First-principles data

- ZnCdSeS [Pm, no. 6]: DFT (PBEsol) energy of mixing from Zn2SeS and Cd2SeS in the Pmn21 structure 8.829 meV/atom